Computed values

LAK ΔSCF on r2SCAN geometries run on amorphous InGaZnO4 (a-InGaZnO4), O atom (neighbours Ga at 1.89 Å (which has 4 O), In at 2.12 Å (6 O), Zn at 2.17 Å (4 O), In at 2.19 Å (5 O); 2.78 Å from the defect) at an O vacancy (charge 0; the missing O was bonded to 1 In, 1 Ga and 2 Zn; nearest metals In at 1.7 Å, Zn at 1.9 Å, Zn at 2.1 Å, Ga at 2.6 Å and In at 3.3 Å) (remark: not checked against measurements; a learned potential made the glass) finished: XPS chemical shift ΔEb of the O 1s level relative to its mean in the defect-free film = 0.57 eV
r²SCAN run on amorphous InGaZnO_x (In/Ga/Zn molar ratio 1/3/2), O atom (bonded to 2 Ga and 1 Zn; 3.28 Å from the defect) at interstitial H (charge +1; as a hydroxyl; nearest metals Ga at 2.4 Å, In at 2.7 Å, In at 2.7 Å, Ga at 3.0 Å and Zn at 3.3 Å) (remark: not checked against measurements; a learned potential made the glass; without the cell's charged background, about 0.2 eV higher per unit of positive charge; with the core hole its sign may differ) finished: initial-state O 1s core-level binding energy shift relative to the O average in the defect-free film = 0.22 eV, initial-state chemical shift of the O 1s XPS binding energy from the same atom's defect-free value = 0.11 eV
r2SCAN on r2SCAN+rVV10 geometries run on bare α-Al2O3(0001), F atom (in F4W; bonded to W; one of 3 alike) of reacted WF6 (split into F4W (on Al and O) and 2 × F (on Al)), coverage 0.73 per nm² (remark: other products may be lower) finished: Bader charge on F in the ground state = -0.55 e, initial-state F 1s CLS range over like atoms (max − min) = 0.35 eV
HSE06 run on a vacancy of O in free-standing monolayer BiOCl (remark: such sites, shapes and spins missed their lab check) finished: M_tot (spin only, q = +2) = 0.0 Bohr magnetons, M_tot (spin only, q = +1) = 1 Bohr magnetons, M_tot (spin only, q = 0) = 0.0 Bohr magnetons, M_tot (spin only, q = -1) = 1 Bohr magnetons, M_tot (spin only, q = -2) = 0.0 Bohr magnetons
r²SCAN run on Ta4N3 (I4/mmm), W on Ta's site, an ordered alloy, the lowest of the inequivalent sites (remark: not checked against measurements) finished: dissolution energy of W with elemental bulk W and Ta as reference states = 1.50 eV
r²SCAN run on a-Ga-Zn-O (cation ratio Ga:Zn = 1:1), O atom (bonded to 1 Ga and 3 Zn; 3.48 Å from the defect) at interstitial H (charge +1; as a hydroxyl; nearest metals Ga at 2.4 Å, Ga at 2.6 Å, Zn at 2.6 Å, Zn at 2.6 Å and Zn at 2.6 Å) (remark: not checked against measurements; a learned potential made the glass; includes a lasting rearrangement of the glass; without the cell's charged background, about 0.2 eV higher per unit of positive charge; with the core hole its sign may differ) finished: initial-state O 1s core-level binding energy shift relative to the O average in the defect-free film = 0.57 eV, initial-state chemical shift of the O 1s XPS binding energy from the same atom's defect-free value = 0.27 eV
r2SCAN+rVV10 run on pristine C54 TiSi2(001), C atom (bonded to 2 H, N and C; one of 4 alike) of intact adsorbed SiH2(NEt2)2, θ = 0.64 nm⁻² (remark: the thin slab distorts; the surface is metastable, as it has a lower form; partly dissociated, with a bond stretched by over 18%) finished: min. C-H bond distance = 1.09 Å, max. C-H bond distance = 1.10 Å, carbon–nitrogen bond length = 1.49 Å, carbon–carbon bond length = 1.52 Å, Δz above the uppermost heavy atom of the adsorbate-free surface = 3.1 Å
CCSD(T)//ωB97X-D3(BJ) run on gas-phase dissociation iPr → C3H6 + H, parent molecule: isopropyl radical (remark: not checked against measurements) finished: BDE at 0 K = 1.50 eV
harmonic transition-state theory on optB88-vdW//rev-vdW-DF2 run on Langmuir–Hinshelwood reaction of Mo(acac)2 with atomic oxygen to give Mo(CH3C(O)CHC(CH2)O)(acac)* and OH* on the Mo(321) facet, acac: acetylacetonate (remark: the same calculation in rev-vdW-DF2 missed its lab check on barriers) finished: lg(kf/s⁻¹) at 200 °C, site-normalised, unit coverages = 3.1, lg(kf/s⁻¹) at 300 °C, site-normalised, unit coverages = 4.8, lg(kf/s⁻¹) at 400 °C, site-normalised, unit coverages = 6.0, log10 kb (s⁻¹ per site, unit coverages) at 300 °C = 4.5
r2SCAN+rVV10//rev-vdW-DF2 run on IrO3 on Ir(111) (remark: the same calculation in rev-vdW-DF2 missed its lab check on binding energies) finished: harmonic Gibbs free energy of adsorption at 10 Pa and 200 °C = -2.19 eV, harmonic Gibbs free energy of adsorption at 10 Pa and 300 °C = -1.91 eV, harmonic Gibbs free energy of adsorption at 10 Pa and 400 °C = -1.63 eV
ωB97M(2)//PBE0-D3(BJ) run on gas-phase reaction SiF3(hfac) → SiF3 + hfac, hfac: hexafluoroacetylacetonato (remark: not checked against measurements) finished: BDE at 298 K = 450.3 kJ mol⁻¹
RPBE on r2SCAN geometries run on TiN (Fm-3m), N vacancy at the top of the slip by 1/2[1-10] on (110) (remark: not checked against measurements) finished: E_seg at the site nearest the fault plane, negative for binding = 0.110 eV, E_seg at the most stable site near the fault, negative for binding = 0.007 eV
r2SCAN with semicore states run on amorphous In2O3 (a-In2O3), O atom (bonded to 4 In at 2.08 to 2.56 Å), quenched, defect-free, sample ID 1 (remark: such values missed their lab check; a learned potential made the glass) finished: oxygen-17 quadrupolar coupling C_Q = 2.97 MHz
PBEsol run on β-phase Si3N4 (0001) surface with areal densities of 6.0 NH2/nm² and 6.0 NH/nm², band of the Si-N stretch of NH2 bonded to Si (mixed with the motion of the slab's own bonds; one mode per cell) at the reacting site after the step N-H* + Hf(NEtMe)4 → N-Hf(NEtMe)3* + HNEtMe, cell area 1.5 nm² (remark: such values missed their lab check in r2SCAN+rVV10; the product may have lower forms) finished: ω_harm = 845 cm^-1
r²SCAN run on MoN (Pnma), interstitial W (remark: not checked against measurements; the perfect host can distort, which makes this less sure; it pushes an atom of Mo off its site) finished: solution energy of W relative to bulk W = 8.81 eV
a mean-field microkinetic model on optB88-vdW//rev-vdW-DF2 (worse than guessing on published processes) run on thermal ALD recipe for CoSi with CoCl2(TMEDA) first, Si2Cl6 second and H2 third on (100)-oriented, Co/Si-terminated CoSi, doses: 10 Pa for 2 s then 100 Pa for 10 s then 100 Pa for 10 s, with 5 s purges, tmeda: tetramethylethylenediamine (remark: this model missed its lab check; growth from the precursor alone may be false; the precursor already loosens a ligand as it lands; the model has no sink for the precursor's carbon, so any that stays limits growth; some by-products' volatility is assumed; self-limited growth, off the film's composition; the amount may depend on the film's assumed reach) finished: net Co gain per ALD cycle at a substrate temperature of 300 °C = 7.9 atoms/nm², net Si gain per ALD cycle at a substrate temperature of 300 °C = 1.9 atoms/nm², net Co gain per ALD cycle at a substrate temperature of 400 °C = 12 atoms/nm², net Si gain per ALD cycle at a substrate temperature of 400 °C = 5.2 atoms/nm²